First-principles data

Q: What does r²SCAN give for the (111) surface of NiGe2 (Fm-3m) (13.1 Å film)?
A: The electron work function is 4.54 eV.

Task: estimate the r²SCAN result for an Y3GeTe2(100) slab (Immm) (8.4 Å thin film).
Answer: electron work function 3.34 eV

Task: estimate the mBEEF result for the (311) surface of MoCr (Fd-3m) (5.4 Å film).
Answer: electron work function 3.98 eV

Task: estimate the r²SCAN result for a (001)-cut slab of TiZnBi (film thickness ca. 14 Å, Miller indices {001} in the underlying tetragonal lattice, Sb substitution at the outermost Bi positions).
Answer: electron work function 4.43 eV

Q: What does r²SCAN give for a (010)-cut slab of BaSr2Ga2Si2 (ca. 12 Å thick, in the ordered crystal's own setting, outermost Ba sites occupied by Ca)?
A: The electron work function is 3.46 eV.

Task: estimate the r²SCAN result for a TiW3N4(100) slab (Imm2) (4.3 Å thin film).
Answer: electron work function 4.14 eV

Q: What does PBEsol give for a Ti4MoCo3(110) slab (P4/mmm) (10.7 Å thin film)?
A: The electron work function is 4.30 eV.

Q: What does r²SCAN give for a Sc4Zr5(110) slab (I4/mmm) (20.2 Å thin film)?
A: The electron work function is 3.09 eV.

Task: estimate the HSE06 result for a Ra2AuO3(001) slab (Immm) (6.7 Å thin film).
Answer: electron work function 1.37 eV

Task: estimate the PBEsol result for a HfTiMnRh(110) slab (P4mm) (6.5 Å thin film).
Answer: electron work function 4.35 eV

Q: What does r²SCAN give for a (010)-cut slab of Ga2PSb (~7 Å thick ({11-20} of the parent hexagonal lattice))?
A: The electron work function is 4.64 eV.

Q: What does r²SCAN give for a 4H hexagonal Ag(10-11) slab (9.0 Å thin film) (remark: doubtful)?
A: The electron work function is 4.34 eV.
In experiments on Ag (Fm-3m), the work function is 4.52 eV.

Task: estimate the r2SCAN+rVV10+SOC result for a Sc2SbS(11-20) slab (R-3m) (9.5 Å thin film).
Answer: electron work function 3.74 eV

Task: estimate the rVV10 result for a C49 HfGe2(110) slab (14.7 Å thin film).
Answer: electron work function 3.69 eV

Task: estimate the HSE06 result for a ScGaAl(100) slab (Pnma) (9.9 Å thin film).
Answer: electron work function 2.72 eV

Task: estimate the vdW-DF3-opt2 result for a (100)-cut slab of W2RuNi (film thickness ca. 8 Å, Miller indices {110} in the underlying tetragonal lattice, Co substitution at the outermost Ni positions).
Answer: electron work function 4.90 eV